Q: What does MACE-MPA-0 (machine-learned potential) give for D019 trititanium aluminide (remark: without LO-TO splitting)?
A: The ω_max(Γ) is 267 cm^-1.

Q: What does optB88-vdW give for CoPd₂NiAl₄ (space group I4mm)?
A: The total magnetic moment per atom is 0.05 μB per atom.

Task: estimate the WC result for disodium metasilicate (space group Cmc2₁) (+2% biaxial (010) strain at constant perpendicular cell length) (remark: doubtful).
Answer: reciprocal of the direction-averaged inverse hole effective mass 3.247 m₀

Q: What does LDA give for a 2D sheet of RuNiCl₆?
A: The conduction band minimum below the vacuum level is 5.83 eV.

Task: estimate the PBEsol result for SnZrN2 (space group Ima2).
Answer: reciprocal of the direction-averaged inverse hole effective mass 0.636 m₀

Task: estimate the PBE result for a 2D sheet of Ga₂SeS.
Answer: softest optical mode frequency at q = 0 (negative if unstable) 63.62 cm^-1

Task: estimate the PET-OMat-S (machine-learned potential) result for InGaAs₂ (space group Cm).
Answer: average volume per atom 26.6 A^3/atom

Q: What does PET-OMAD-S (machine-learned potential) give for Zn₂Hg₂SeTe₃ (space group Cm) (remark: without LO-TO splitting)?
A: The ω_max(Γ) is 176 cm^-1.

Task: estimate the PBEsol result for AuGa3 (space group Amm2).
Answer: unit-cell parameter a 5.983 Å, cell length b 2.865 Å, lattice parameter c 8.214 Å, mass density 9.579 g cm⁻³, average nearest-neighbor distance ⟨dNN⟩ 2.675 Å and shortest Ga–neighbor distance in the first coordination shell 2.668 Å

Task: estimate the HSE06@PBE result for a sheet of SiPS3.
Answer: conduction band minimum below the vacuum level 3.68 eV

Q: What does MS2 give for RhPtCu₂ (space group P4/mmm) (with the lattice vectors of RhPtAl₂)?
A: The total magnetic moment per atom is 0.28 μB per atom.

Task: estimate the revTPSS result for theta-dinickel silicide.
Answer: N(E) within ~0.2 eV of EF 0.570 states/eV per atom